r2SCAN on HSE06 geometries gives a substitutional In impurity at the Hf site next to a substitutional N impurity at the O site (In$_\text{Hf}$–N$_\text{O}$) in baddeleyite-type HfO$_{2}$ (charge +1, spin 1/2, on the O site with 3 Hf at a mean 2.08 Å, about C1 symmetry, nucleus: Hf with 7 O at 2.03 to 2.24 Å, 3.08 Å from the atom with the most spin) (remark: the isotropic part lacks core polarization) an isotropic ¹⁷⁷Hf hyperfine coupling a of 26.2 MHz and an axial ¹⁷⁷Hf hyperfine coupling b (A∥ = a + 2b) of 2.55 MHz.
DD-PBE0 on HSE06 geometries predicts that a substitutional Al impurity at the Zr site next to a substitutional Y impurity at the Zr site (Al$_\text{Zr}$–Y$_\text{Zr}$) in ordered Hf$_{0.5}$Zr$_{0.5}$O$_{2}$ (space group Pc) (polar orthorhombic phase, Hf and Zr in alternate (001) planes, charge -1, spin 1/2, about C1 symmetry, nucleus: Hf with 7 O at 2.06 to 2.32 Å, 3.58 Å from the atom with the most spin) (remark: this charge is never the stable one; the isotropic part lacks core polarization) has an isotropic ¹⁷⁷Hf hyperfine coupling a of -4.61 MHz and an axial ¹⁷⁷Hf hyperfine coupling b (A∥ = a + 2b) of 0.33 MHz.